DFT (r2SCAN) gives NbSe2Br2 (space group C2/m, monoclinic) an electron mass in the lightest direction of 0.27 mₑ, an electron mass in the heaviest direction of 7.72 mₑ, a density-of-states mass of the electrons of 4.86 mₑ, an electrons' distance to the next band at their edge of 1.00 eV, an electrons' least distance to the next band, among the states near their edge of 0.77 eV and a hole mass in the lightest direction of 0.91 mₑ. DFT (PBE) predicts that RbKPdTe2 (space group Cmc2_1, orthorhombic) has a volume of 37 Å³ per atom. hybrid DFT (HSE06) gives RbAuS (space group Cmcm, orthorhombic) a calculated least direct gap of 3.15 eV. optB86b-vdW predicts that HgF2·2H2O (space group C2/m) has a net moment of 0.0 μB per atom. DFT (r2SCAN) predicts that Ba2PbSnO6 (space group Fm-3m, cubic) has a volume of 15 Å³ per atom. anisotropic Eliashberg theory in PBEsol predicts that ScIrSi2 (space group Pnma, orthorhombic) has a superconducting temperature by anisotropic Eliashberg theory of 0.0 K. an optimally tuned hybrid gives NaBeP (space group P4/nmm, tetragonal) a calculated band gap of 2.5 eV. DFT (r2SCAN) gives Ca3N (space group P6_3/mcm, hexagonal) an energy of formation of -0.6 eV per atom. the Bethe-Salpeter equation (on r²SCAN's bands) predicts that LuAsO4 (space group I41/amd) has a binding energy of the lowest singlet exciton by the Bethe-Salpeter equation of 0.715 eV, a height of the first bright exciton above the lowest singlet of 373 meV, a total oscillator strength of the first bright exciton of 1.08 per nm³, a best-polarised oscillator strength of the first bright exciton of 1.6 per nm³ and a height of the lowest singlet exciton above the lowest triplet of 359.8 meV. r²SCAN+rVV10 gives Tl4V2O7·2H2O (space group P-1, triclinic) a density of 6.07 g/cm³ and a cohesive energy of 4.44 eV/atom. DFT (r2SCAN) gives ScAu2 (space group I4/mmm, tetragonal) a volume of 18 Å³ per atom. hybrid DFT (HSE06) predicts that yttrium calcium oxyborate (Ca4YO(BO3)3) (space group Cm, monoclinic) has a calculated least direct gap of 6.25 eV. r²SCAN, for the best-conducting or the mean polarisation predicts that Sr2CuZnSi2 (space group P-6m2) (wavelength: 633, thickness: 10) has an energy of the lowest plasmon for the best-conducting or the mean polarisation of 2.91 eV. r²SCAN+D4 gives LiCuS (space group Cmcm) a density of 3.40 g/cm³. GW (G0W0@r²SCAN) predicts that Na2Te (space group Fm-3m) (start: r²SCAN) has a calculated band gap of 4.0 eV. hybrid DFT (HSE06) predicts that KTl2BiCl6 (space group R-3, rhombohedral) has a calculated least direct gap of 4.93 eV.